Simulation summary

formula, space group, theory, result
C22H22N6O4, P-1, r2SCAN+rVV10, per-atom electron population of the occupied N(2p) states 3.5; occupied N 2p band center relative to the valence band maximum -4.82 eV
Li4BiNiO6, C2, r2SCAN+U, per-atom electron population of the occupied Bi(6s) states 1.0; occupied Bi 6s band center relative to the valence band maximum -9.25 eV; per-atom electron population of the occupied Bi(6p) states 1.1; occupied Bi 6p band center relative to the valence band maximum -4.70 eV; per-atom electron population of the occupied Ni(3d) states 8.1; occupied Ni 3d band center relative to the valence band maximum -3.46 eV
Y-Zn-Ga compound Y₃Zn₇Ga₄, "C2/m, #12", DFT-r2SCAN, per-atom electron population of the occupied Y(4d) states 2.5; barycentre of the filled part of the Y 4d band referenced to the Fermi energy -2.45 eV; per-atom electron population of the occupied Zn(3d) states 9.9; barycentre of the filled part of the Zn 3d band referenced to the Fermi energy -7.70 eV; per-atom electron population of the occupied Ga(4s) states 1.4; barycentre of the filled part of the Ga 4s band referenced to the Fermi energy -6.86 eV
Ti4In5Al, P4/m, DFT-r2SCAN, per-atom electron population of the occupied Ti(3d) states 3.0; barycentre of the filled part of the Ti 3d band referenced to the Fermi energy -1.31 eV; per-atom electron population of the occupied In(5s) states 1.1; barycentre of the filled part of the In 5s band referenced to the Fermi energy -6.12 eV; per-atom electron population of the occupied In(5p) states 2.3; barycentre of the filled part of the In 5p band referenced to the Fermi energy -3.47 eV
Tl₂UTe₂O₈, "P1̄, #2", DFT-r2SCAN, per-atom electron population of the occupied U(5f) states 2.5; occupied U 5f band center relative to the valence band maximum -2.14 eV; per-atom electron population of the occupied Te(5s) states 1.3; occupied Te 5s band center relative to the valence band maximum -8.26 eV; per-atom electron population of the occupied Te(5p) states 1.9; occupied Te 5p band center relative to the valence band maximum -4.06 eV
La8Co3Ir, Cm, DFT-r2SCAN, per-atom electron population of the occupied Ir(5d) states 7.9; barycentre of the filled part of the Ir 5d band referenced to the Fermi energy -3.03 eV
C12H14Br2I4N2Pb, P21/c, r2SCAN+rVV10, per-atom electron population of the occupied Br(4p) states 5.0; occupied Br 4p band center relative to the valence band maximum -2.68 eV
C₉H₂₀LiN₃O₂S, "P1̄, #2", r2SCAN+rVV10, per-atom electron population of the occupied C(2p) states 3.0; occupied C 2p band center relative to the valence band maximum -5.46 eV; per-atom electron population of the occupied O(2p) states 4.9; occupied O 2p band center relative to the valence band maximum -3.92 eV; per-atom electron population of the occupied N(2p) states 3.4; occupied N 2p band center relative to the valence band maximum -3.83 eV
Sc-Rh-Ag compound Sc₂RhAg, "P4/mmm, #123", DFT-r2SCAN, per-atom electron population of the occupied Sc(3d) states 1.8; barycentre of the filled part of the Sc 3d band referenced to the Fermi energy -2.14 eV; per-atom electron population of the occupied Rh(4d) states 8.4; barycentre of the filled part of the Rh 4d band referenced to the Fermi energy -2.63 eV; per-atom electron population of the occupied Ag(4d) states 9.7; barycentre of the filled part of the Ag 4d band referenced to the Fermi energy -5.74 eV
C12H12Br2N2Zn, P-1, r2SCAN+rVV10, per-atom electron population of the occupied C(2p) states 2.9; occupied C 2p band center relative to the valence band maximum -4.57 eV; per-atom electron population of the occupied Br(4p) states 5.7; occupied Br 4p band center relative to the valence band maximum -0.51 eV
Y2CuGa12, P4/nbm, DFT-r2SCAN, per-atom electron population of the occupied Y(4d) states 2.1; barycentre of the filled part of the Y 4d band referenced to the Fermi energy -2.79 eV; per-atom electron population of the occupied Cu(3d) states 9.7; barycentre of the filled part of the Cu 3d band referenced to the Fermi energy -4.23 eV; per-atom electron population of the occupied Ga(4s) states 1.0; barycentre of the filled part of the Ga 4s band referenced to the Fermi energy -6.82 eV
LaPTe, "Pnma, #62", r2SCAN+rVV10, per-atom electron population of the occupied Te(5s) states 1.7; occupied Te 5s band center relative to the valence band maximum -10.26 eV; per-atom electron population of the occupied Te(5p) states 4.5; occupied Te 5p band center relative to the valence band maximum -1.91 eV
γ-SnF2, P41212, DFT-r2SCAN, per-atom electron population of the occupied Sn(5s) states 1.7; occupied Sn 5s band center relative to the valence band maximum -3.29 eV; per-atom electron population of the occupied Sn(5p) states 0.9; occupied Sn 5p band center relative to the valence band maximum -3.42 eV; per-atom electron population of the occupied F(2p) states 5.6; occupied F 2p band center relative to the valence band maximum -4.21 eV
Ca-Ir-In-Ga compound CaIrInGa, "C2/m, #12", DFT-r2SCAN, per-atom electron population of the occupied Ir(5d) states 8.3; barycentre of the filled part of the Ir 5d band referenced to the Fermi energy -2.46 eV; per-atom electron population of the occupied In(5s) states 1.2; barycentre of the filled part of the In 5s band referenced to the Fermi energy -5.74 eV; per-atom electron population of the occupied In(5p) states 2.3; barycentre of the filled part of the In 5p band referenced to the Fermi energy -3.00 eV
tantalum selenide TaSe₅, "Cmcm, #63", r2SCAN+rVV10, per-atom electron population of the occupied Ta(5d) states 3.9; per-atom electron population of the occupied Se(4p) states 4.2; barycentre of the filled part of the Se 4p band referenced to the Fermi energy -4.20 eV
calcium palladium germanide Ca₂PdGe₃, "P6/mmm, #191", DFT-r2SCAN, per-atom electron population of the occupied Pd(4d) states 9.5; barycentre of the filled part of the Pd 4d band referenced to the Fermi energy -3.21 eV; per-atom electron population of the occupied Ge(4s) states 1.5; barycentre of the filled part of the Ge 4s band referenced to the Fermi energy -8.77 eV; per-atom electron population of the occupied Ge(4p) states 3.3; barycentre of the filled part of the Ge 4p band referenced to the Fermi energy -2.84 eV
sodium iron sulfide Na₃FeS₃, "P2₁/c, #14", DFT-r2SCAN, per-atom electron population of the occupied Fe(3d) states 6.3; occupied Fe 3d band center relative to the valence band maximum -3.63 eV; per-atom electron population of the occupied S(3p) states 5.1; occupied S 3p band center relative to the valence band maximum -1.87 eV
indium tin antimonide InSnSb, "R3m, #160", r2SCAN+rVV10, per-atom electron population of the occupied In(5s) states 1.4; barycentre of the filled part of the In 5s band referenced to the Fermi energy -4.86 eV; per-atom electron population of the occupied In(5p) states 1.6; per-atom electron population of the occupied Sn(5s) states 1.5; barycentre of the filled part of the Sn 5s band referenced to the Fermi energy -7.02 eV; per-atom electron population of the occupied Sn(5p) states 2.4
Ni2TaSn, P63/mmc, DFT-r2SCAN, per-atom electron population of the occupied Ni(3d) states 8.9; barycentre of the filled part of the Ni 3d band referenced to the Fermi energy -2.39 eV; per-atom electron population of the occupied Ta(5d) states 4.1; barycentre of the filled part of the Ta 5d band referenced to the Fermi energy -2.84 eV; per-atom electron population of the occupied Sn(5s) states 1.3; barycentre of the filled part of the Sn 5s band referenced to the Fermi energy -8.91 eV
brannerite-type zinc metavanadate, "C2/m, #12", DFT-r2SCAN, per-atom electron population of the occupied Zn(3d) states 9.9; occupied Zn 3d band center relative to the valence band maximum -4.45 eV; per-atom electron population of the occupied V(3d) states 2.9; occupied V 3d band center relative to the valence band maximum -3.48 eV; per-atom electron population of the occupied O(2p) states 4.8; occupied O 2p band center relative to the valence band maximum -2.62 eV
K3PaU2As6, C2/m, r2SCAN+rVV10, per-atom electron population of the occupied K(3p) states 6.0; occupied K 3p band center relative to the valence band maximum -13.70 eV; per-atom electron population of the occupied Pa(6d) states 2.9; per-atom electron population of the occupied Pa(5f) states 1.6; occupied Pa 5f band center relative to the valence band maximum -0.63 eV; per-atom electron population of the occupied U(6d) states 2.7
Zr6VSb2, P-62m, DFT-r2SCAN, per-atom electron population of the occupied Zr(4d) states 3.1; barycentre of the filled part of the Zr 4d band referenced to the Fermi energy -1.67 eV; per-atom electron population of the occupied V(3d) states 3.9; barycentre of the filled part of the V 3d band referenced to the Fermi energy -1.50 eV; per-atom electron population of the occupied Sb(5s) states 1.5; barycentre of the filled part of the Sb 5s band referenced to the Fermi energy -10.26 eV
NaEuP₂S₆, "P1̄, #2", DFT-r2SCAN, per-atom electron population of the occupied Eu(5d) states 1.6; per-atom electron population of the occupied Eu(4f) states 6.5; barycentre of the filled part of the Eu 4f band referenced to the Fermi energy -0.84 eV; per-atom electron population of the occupied P(3p) states 2.9; per-atom electron population of the occupied S(3p) states 4.6; barycentre of the filled part of the S 3p band referenced to the Fermi energy -2.09 eV
barium palladium sulfide BaPdS₂, "Cmcm, #63", r2SCAN+rVV10, per-atom electron population of the occupied Ba(5p) states 6.0; occupied Ba 5p band center relative to the valence band maximum -12.80 eV; per-atom electron population of the occupied Pd(4d) states 8.9; occupied Pd 4d band center relative to the valence band maximum -2.89 eV; per-atom electron population of the occupied S(3p) states 5.0; occupied S 3p band center relative to the valence band maximum -2.91 eV